DFT results

* Zr2ZnPd8Ag in No. 107, middle dopant pair: PBEsol density of states within about 0.4 eV of the Fermi energy 0.223 states/eV per atom